Calculated properties

1. Rh(211) with adsorbed CHCO: rev-vdW-DF2 minimum adsorbate–surface C–Rh distance 2.02 Å, minimum adsorbate–surface O–Rh distance 2.07 Å, adsorbate C–H bond length 1.10 Å, d_C–C of the adsorbed species 1.44 Å, adsorbate C–O bond length 1.29 Å